DFT results

## NiTaH (space group Amm2, orthorhombic)
MACE-MPA-0 (machine-learned potential) results
remark: without LO-TO splitting
top zone-centre optical mode: 1021 1/cm

## ZnAuP3 (space group C2/m, monoclinic), +3% strain along the [100] axis, no transverse cell relaxation
PBEsol results
mean nearest-neighbour distance: 2.300 Å
minimum first-shell coordination distance d_min of Au: 2.334 Å
longest Au–X distance (X = first-shell neighbor): 2.334 Å

## MoTe2, sheet
PBE+SOC results
calculated minimum direct energy gap: 1.088 eV

## In3Ru (space group P42/mnm, tetragonal), +1.2% (001) biaxial strain
PBEsol results
total energy per atom referenced to zero strain: 2.396 meV atom⁻¹
average in-plane normal stress (+ tensile, − compressive): 1.688 GPa